DFT results

| crystal | symmetry | system | functional | mean density of states in a window of roughly ±0.2 eV centred on EF [states/eV per atom] |
|---|---|---|---|---|
| Hf4NbC4 | I4/m | -3% biaxial strain in the (001) plane | TPSS | 0.441 |